Calculated properties

According to r2SCAN+U, rhombohedral GdFeF6 [R-3, no. 148] has a density of 4.26 g/cc and an energy relative to competing phases of 74 meV per atom.
According to r2SCAN meta-GGA, tetragonal MgMnFeAs2 [P-4m2, no. 115] has a calculated minimum vertical gap between the valence and conduction bands of 0.10 eV.